Simulation summary

| Formula | Symmetry | Theory | Result |
|---|---|---|---|
| GeWO5 | No. 4 | r2SCAN+rVV10 | E_form -2.1 eV/atom |
| ZrCr2NiO6 | No. 2 | r2SCAN+U+rVV10 | max. atomic moment 2.39 μB; J_s 0.00 T; energy by which FM order is favored over the best competing order -18 meV per magnetic atom |
| Ga7FeMn2N10 | No. 115 | r2SCAN meta-GGA | shear modulus 87 GPa; Young's modulus 227 GPa |
| NiSn2O5 | P-1 | r2SCAN+U+rVV10 | ρ 6.87 g/cm³; energy above the convex hull of competing phases 88 meV atom⁻¹ |